Computed values

compound  method  remark  ΔE of reaction with adsorbates at infinite separation [eV]
CHCHCHCHCH* + O* → CHCHCHCCH* + OH* on Cu(111)  optB88-vdW//rev-vdW-DF2  not checked against measurements  -0.13